DFT results

compound, symmetry, case, theory, remark, result
interstitial O at the asymmetric 48.9° grain boundary (1 -4 0)/(-10 -2 7) (Σ51) in bcc Mo, -, "site ranked 3 of 121 from the most stable by a learned potential, 0.81 solute atoms per nm²", PBEsol + Landauer transport, the same calculation in r2SCAN missed its lab check on pure metals' clean boundaries; the solute changed the boundary's structure, specific resistance added to the clean boundary's 0.064 fΩ m²; specific resistance 1.05 fΩ m²; mean electron reflection probability (incident from the (1 -4 0) grain) 57.8 %; mean electron reflection probability (incident from the (-10 -2 7) grain) 55.6 %; Landauer conductance per area 0.5424 ×10¹⁵ S/m²
layer of adsorbed SiCl on Si-terminated hexagonal MoSi₂(101̄1), -, slab cell with a surface area of 1.07 nm², rev-vdW-DF2, -, work function (8.4 per nm²) 5.40 eV; mean Bader charge per adsorbate (8.4 per nm²) -0.01 e; work function (9.4 per nm²) 5.54 eV; mean Bader charge per adsorbate (9.4 per nm²) -0.02 e; work function (10.3 per nm²) 5.61 eV; mean Bader charge per adsorbate (10.3 per nm²) -0.01 e
amorphous InGaZnO_x (In/Ga/Zn molar ratio 3/1/1), -, "O atom (bonded to 2 In, 1 Ga and 1 Zn; 2.24 Å from the defect) at an O vacancy (charge +2; the missing O was bonded to 2 In and 2 Zn; nearest metals Zn at 2.2 Å, In at 2.4 Å, In at 2.5 Å, Zn at 2.7 Å and Ga at 3.4 Å)", LAK on r2SCAN geometries, such values missed their lab check; a learned potential made the glass, quadrupole coupling C_Q of ¹⁷O -3.22 MHz
oxidation of the Si–Ge bond in the SiGe cluster model Si(GeH₃)F₂-GeH₃ by HO₂⁻ in water, -, "3 additional explicit water molecules, 1 M etchant, stepwise oxidation", ωB97M-V/C-PCM//B3LYP-D4, "this method missed its lab check; no saddle was found, so a constrained structure stands in for it; in ωB97M-V/SMD it lies below a neighboring minimum, so is no barrier from that side", "Gibbs energy of the first transition state relative to the separated reactants (Si-O forms, 25 °C) 27.4 kJ/mol"
adlayer of TaCp on Al-terminated Al3Ta(110), -, slab cell with a surface area of 1.86 nm², rev-vdW-DF2, not checked against measurements; lies above a mixture of thinner and denser layers in rev-vdW-DF2, "mean formation energy per adsorbate (1.6 per nm², against Ta(s), CH4(g) and H2(g)) 4.75 eV; mean formation energy per adsorbate (2.2 per nm², against Ta(s), CH4(g) and H2(g)) 4.82 eV"
H interstitial near the interfaces of a Hf₀.₅Zr₀.₅O₂/SiO₂/Si(001) gate stack, -, "0.3 Å into the amorphous SiO2 from interface 4, the lower (001) face of Si against SiO2, bonded to 1 O at charge +1, bonded to 1 Si at charge -1", HISS, one site in one model; its depth differs with its charge; the same calculation in HSE06 missed its lab check, effective correlation energy U (charge 0) -1.79 eV
Si–N bond rupture upon H₃PO₄ attack on the silicon nitride model compound Si(NHSiH₃)(NH₂)₂-NH₂ in aqueous media, -, "with 3 extra explicit water molecules and 1 M etchant, via an associative route", ωB97M-V/SMD//B3LYP-D4, "this method missed its lab check; in ωB97M-V/SMD it lies below a neighboring minimum, so is no barrier from that side", "Gibbs energy of the second transition state relative to the separated reactants (2 H transfers, 25 °C) -14.9 kJ/mol"
CoAl, Pm3̄m, "chlorine trapped by the aluminum vacancy, Cl coordinated by 8 Co and 1 Al, vacancy formation energy included, Cl from HCl releasing H₂, removed Al referenced to elemental Al", r2SCAN+rVV10 on rescaled r2SCAN geometries, "not checked against measurements; run without spin, though r2SCAN would give the crystal moments", solution energy (without zero-point energy) 6.24 eV; solution energy (with zero-point energy from r2SCAN) 6.24 eV
gas-phase dissociative ionization e⁻ + InMe2(CH2Ph) → InMe2⁺ + CH2Ph + 2 e⁻, -, -, ωB97M-V//ωB97X-D3(BJ), not checked against measurements, thermochemical threshold energy at 0 K 8.09 eV
regular In-O bond near the a-Al₂O₃/a-In₃GaZn₂O₈ interface, -, "3.3 Å into the amorphous In3GaZn2O8 from interface 2, total charge 0, reaction: among the atoms of In-O + HF, a step that breaks Zn-O and O-H and forms Zn-O, Zn-O and O-H", r2SCAN+rVV10, one path at one site in one model; a more direct path may be much lower; not checked against measurements, forward barrier 1.07 eV; reverse barrier 1.41 eV
bare ruthenium(0001), -, "reaction Ru(dmbd)(CO)3 → Ru(dmbd)(CO)2* + CO* (Ru(dmbd)(CO)3 = tricarbonyl(2,3-dimethylbutadiene)ruthenium) at a full inhibitor layer of butanal (bound by butanal → C4H7O* + ½ H2; 3.8 per nm²), A = 1.57 nm², P = 10 Pa", transition-state theory on r2SCAN+rVV10, "not checked against measurements; an unconfirmed saddle; the inhibitors move aside, over an unknown barrier; the top may be a constrained point on the way into the layer; with estimated vibrations", "Arrhenius activation energy of the reaction from the adsorbed state (250 °C) 1.23 eV; log10 of the prefactor of the reaction from the adsorbed state in s⁻¹ (250 °C) 11.7; log10 of the rate constant of the reaction from the adsorbed state in s⁻¹ (250 °C) -0.1; log10 of the reverse rate constant in s⁻¹ (250 °C) -1.8; log10 of the forward rate per site in s⁻¹, ignoring the reverse reaction (250 °C) -9.6"
4H-SiC(0001) with 1 ML of H atop the surface Si atoms, -, "band of the Si-H stretch of SiH bonded to three C (the lower in wavenumber of 2 such; 2 modes per cell) at the reacting site after the step Si-H* + HfCl4 → Si-HfCl3* + HCl, 1.0 nm² per periodic cell", r2SCAN+rVV10, the product may have lower forms, harmonic wavenumber of the band's lowest mode 1987 cm-1; harmonic wavenumber of the band's highest mode 2007 cm-1; harmonic wavenumber (as seen by a field normal to the surface) 2005 cm-1; harmonic wavenumber (as seen by a field parallel to the surface) 1999 cm-1
free pair of neutral helium and gallium atoms, -, "most stable electronic state found, E = 0 for the dissociated atoms", scalar-relativistic ωB97M-V, not checked against measurements, interaction energy (1.3 Å apart) 4.036 eV; interaction energy (1.4 Å apart) 2.852 eV; interaction energy (1.5 Å apart) 2.048 eV; interaction energy (1.6 Å apart) 1.487 eV; interaction energy (1.8 Å apart) 0.792 eV; interaction energy (2 Å apart) 0.417 eV
dissociative electron attachment to gas-phase WH₂Cl yielding WHCl⁻ + H, -, -, CCSD(T)//ωB97X-D3(BJ), not checked against measurements, thermochemical threshold energy at 0 K 1.47 eV
free pair of neutral argon and cadmium atoms, -, "lowest-energy electronic solution found, interaction potential in units of the bare nucleus–nucleus Coulomb energy", scalar-relativistic r2SCAN, not checked against measurements, screening function (2.2 Å apart) 0.000348; screening function (2.4 Å apart) 0.000208; screening function (2.6 Å apart) 0.000124; screening function (2.8 Å apart) 7.26e-05; screening function (3 Å apart) 4.13e-05; screening function (3.25 Å apart) 1.9e-05
SiCl₄* → SiCl₃* + Cl* on Si-precovered Ni/Si-terminated NiSi(111) (2.6 Si/nm²), -, slab cell with a surface area of 1.16 nm², rev-vdW-DF2, -, Si-Cl distance in the transition state (breaking bond) 2.19 Å; magnitude of the transition state's imaginary frequency (rigid slab) 36 cm-1; net Bader charge on the adsorbate in the transition state -0.39 e; zero-point correction to the forward barrier -0.03 eV
amorphous-phase Si₃N₄, -, "one Ar atom, bottleneck of one cell, ring atoms: 6 Si and 6 N, center to nearest atom of unperturbed glass: 1.3 Å, shortest contact: 2.24 Å for Ar–Si", r2SCAN+rVV10, a learned potential made the glass; bonds of the glass change; a lower path may be missing, length of the hop over the barrier 5.3 Å; largest net move of an atom of the glass in the hop over the barrier 0.9 Å; barrier of that single hop from its shallower side (at coarser settings) 3.51 eV; barrier of that single hop from its deeper side (at coarser settings) 3.77 eV
H/Si(110) at a coverage of one H on every top-layer Si atom, -, "etch step (*Si)(*SiH)SiF2 → the surface without it + SiF2(g) (SiF2 leaving; once the site has reacted with 1 HF), A_cell = 1.25 nm²", HSE06-D3(BJ)//r2SCAN+rVV10, "its k-points omit Γ, so the gap may be too wide", "lowest unoccupied level of the slab (after the step, with any gaseous product gone, relative to vacuum) -3.27 eV"
Ga₂O₃ with an amorphous structure, -, "Ga atom (neighbours O at 1.89, 1.89, 1.90, 1.95 and 2.14 Å; nearest metal Ga at 2.87 Å; 4.27 Å from the defect) at an O vacancy holding one H (charge 0; as H on metal; the missing O was bonded to 3 Ga; nearest metals Ga at 1.6 Å, Ga at 1.8 Å, Ga at 2.0 Å, Ga at 3.2 Å and Ga at 3.4 Å)", DFT (r2SCAN), a learned potential made the glass; this form is never the stable one in HSE06, net s spin on the atom (in its PAW sphere) 0.004 electrons; net p spin on the atom (in its PAW sphere) 0.004 electrons; net d spin on the atom (in its PAW sphere) 0.001 electrons
zincblende GaAs, -, "Siᵢ, 1E20 defects/cc, defect charge +2, free-carrier scattering off", r2SCAN + T-matrix and Boltzmann transport, this method missed its lab check on dopants that give free carriers; the defect's scattering is probably a little low, reduction of the lattice thermal conductivity at 300 K 35 %; added thermal resistivity at 300 K 13 m K/kW
product complex for the gas-phase protonolysis reaction WOF₄ + HI → WOF₃I + HF, -, singlet state, ωB97X-D3(BJ), -, W-F distance (bond that the reaction breaks) 2.50 Å; W-F Mayer bond order (bond that the reaction breaks) 0.18; H-I distance (bond that the reaction breaks) 2.71 Å; H-I Mayer bond order (bond that the reaction breaks) 0.05; W-I distance (bond that the reaction forms) 2.67 Å; W-I Mayer bond order (bond that the reaction forms) 0.99
hybrid organosilica glass (SiCOH) with CH₂ substituted for one in four bridging oxygens (simulation cell Si₃₂C₁₆O₄₈H₃₂), -, "reaction Si-O + HF → Si-F + H-O of one molecule with one Si-O bond, once the molecule has reacted with one 1.62 Å bond chosen for a low TS, where the attacked Si had bonds to 3 O and 1 C, and the leaving O to 2 Si with a bond angle of 127°", r2SCAN+rVV10, the glass is a bond-switching model; the attacked bond doesn't fully break, distance from the attacked Si to the leaving O 1.78 Å; distance from the attacked Si to the molecule's F 1.71 Å; distance from the molecule's F to the transferred H 2.08 Å; distance from the leaving O to the transferred H 1.00 Å
LiNbO3-type LiTaO₃, -, Wᵢ, DD-RSH-CAM, a lower state may be missing; an unsure finite-size correction; the guest may have taken a host atom's site; this method missed its lab check on levels, emission width at 300 K (hole capture at charge +5) 0.81 eV
the aqueous cleavage of the Ge-O bond of Ge(OH)3-OGe(OH)3 (a cluster model of GeO2) by H2O2 (keeping its O-O bond), -, "3 further explicit waters, etchant at 1 mol/L, associative path", PBE0-D3(BJ)/SMD//B3LYP-D4, this method missed its lab check; the change with temperature is unreliable, "log10 of the Eyring rate per bond in s⁻¹ (80 °C, 1 mol/L of etchant) 3.9"